## LaAlS2 [Pmn21]
HSE06 hybrid DFT results
crystal density: 4.427 g/cm^3
mean nearest-neighbour distance: 2.540 Å
lattice parameter a: 3.989 Å
b: 7.515 Å
lattice parameter c: 5.756 Å
mean nearest-neighbour distance of S: 2.443 Å

## Al7P2As3Sb2 [R3m]
r2SCAN meta-GGA results
crystal density: 3.563 g/cm^3
mean nearest-neighbour distance: 2.453 Å
lattice parameter a: 4.071 Å
lattice parameter c: 70.06 Å
mean Al-site bond distance (CN = 4): 2.499 Å

## γ-GeTe [Pnma]
DFT (PBEsol) results
crystal density: 6.292 g/cm^3
mean nearest-neighbour distance: 2.877 Å
lattice parameter a: 7.263 Å
b: 4.092 Å
lattice parameter c: 7.112 Å
mean Ge-site bond distance (CN = 8): 3.147 Å
measured: GeTe (R3m): density 6.14 g/cm³

## rock-salt SrSe [Fm-3m], -2.4% biaxial strain in the (001) plane
r2SCAN meta-GGA results
crystal density: 4.662 g/cm^3
mean nearest-neighbour distance: 3.063 Å
d_min(Se–first shell): 3.063 Å
longest Se bond length in the first coordination shell: 3.162 Å
out-of-plane strain ε_⊥ for the (001) orientation: 0.726 %
measured: unstrained SrSe (Fm-3m): density 4.544 g/cm³

## Ba3Pd3Zn3Ga2Si [Cm]
r2SCAN meta-GGA results
crystal density: 6.251 g/cm^3
mean nearest-neighbour distance: 2.709 Å
lattice parameter a: 7.612 Å
b: 13.22 Å
lattice parameter c: 6.315 Å
angle between the a and c axes of the conventional cell: 113.7 degrees

## VSn2Se4Te2 [C2/m]
r2SCAN+rVV10 results
remark: not the ground state
crystal density: 6.132 g/cm^3
mean nearest-neighbour distance: 2.634 Å
lattice parameter a: 6.885 Å
b: 11.74 Å
lattice parameter c: 5.764 Å
angle between the a and c axes of the conventional cell: 92.84 degrees

## MgNa2SnS4 [I-4]
HSE06 hybrid DFT results
crystal density: 2.530 g/cm^3
mean nearest-neighbour distance: 2.501 Å
lattice parameter a: 6.397 Å
average distance between Na and its 4 nearest neighbours: 2.792 Å

## In6P3SbAs2 [Cm]
r2SCAN meta-GGA results
crystal density: 5.187 g/cm^3
mean nearest-neighbour distance: 2.597 Å
lattice parameter a: 15.95 Å
b: 4.290 Å
lattice parameter c: 10.24 Å
angle between the a and c axes of the conventional cell: 105.8 degrees